Computed values

We ran PBEsol on the WC-type vanadium carbide(11-20) surface (8.4 Å thick film) and found that its specific surface energy is 2.81 J m-2. Experiment gives VC (Fm-3m) a mean surface energy of 1.35 J/m².
When the tetragonal Al2 Ir1 Rh1(110) surface in P4/mmm (6.3 Å thick film) is calculated with optB88-vdW (remark: doubtful: it includes the strain energy of another functional's geometry), the specific surface energy is 1.98 J m-2.
We ran revPBE on the cubic Ag2 La1 Mg1(110) surface in Fm-3m (10.1 Å thick film) (remark: doubtful: it includes the strain energy of another functional's geometry) and found that its specific surface energy is 0.62 J m-2.
When the monoclinic Co1 Pd1(001) surface in C2/m (13.1 Å thick film) is calculated with PBEsol, the specific surface energy is 2.14 J m-2.
When the cubic Ag1 Lu1 Os1 Y1(110) surface in F-43m (7.2 Å thick film) is calculated with PBEsol, the specific surface energy is 1.48 J m-2.
When the orthorhombic N3 Nb1 Ta2(010) surface in Imm2 (9.0 Å thick film) is calculated with MACE-MPA-0 (machine-learned potential), the specific surface energy is 2.20 J m-2.
We ran PBEsol on the (100) surface of In3NPAs in Imm2 (4.0 Å film) and found that its specific surface energy is 0.52 J m-2.
When the rhombohedral Al2 As1 Ga2 P3(11-20) surface in R3m (3.9 Å thick film) is calculated with PET-OMat-S (machine-learned potential), the specific surface energy is 0.60 J m-2.
We ran PBE on the cubic Fe1 Pb1 Ru2(110) surface in Fm-3m (8.8 Å thick film) (remark: doubtful: it includes the strain energy of another functional's geometry) and found that its specific surface energy is 1.22 J m-2.
When the hexagonal Li5 Mg1(10-10) surface in P-62m (13.7 Å thick film) is calculated with RPBE (remark: doubtful: it includes the strain energy of another functional's geometry), the specific surface energy is 0.56 J m-2.
When the α-cristobalite gallium phosphate(110) surface (4.8 Å thick film) is calculated with MACE-MPA-0 (machine-learned potential), the specific surface energy is 0.50 J m-2.
We ran WC on the titanium nitride(110) surface (5.9 Å thick film) (remark: doubtful: it includes the strain energy of another functional's geometry) and found that its specific surface energy is 3.18 J m-2.